Simulation summary

r2SCAN gives CaY5Mg4 in P4/mmm an incompressibility of 39 GPa.
r2SCAN gives orthorhombic HoGa in Cmcm an incompressibility of 75 GPa.
r2SCAN gives trigonal MgZn$_2$Sb$_2$ in P-3m1 an incompressibility of 53 GPa.
r2SCAN gives monoclinic Bi$_2$(SeO$_3$)$_3$ in P2$_1$/c an incompressibility of 29 GPa.
r²SCAN+rVV10 predicts that triclinic C$_{22}$H$_{32}$Na$_2$O$_{16}$ in P-1 has an incompressibility of 22 GPa.
r2SCAN gives hexagonal La$_2$Ni$_2$GeSi in P-6m2 an incompressibility of 94 GPa.
r2SCAN predicts that monoclinic Hf$_8$C$_3$N$_4$ in C2/m has an incompressibility of 246 GPa.
r2SCAN predicts that monoclinic SrF$_4$ in C2/m has an incompressibility of 37 GPa.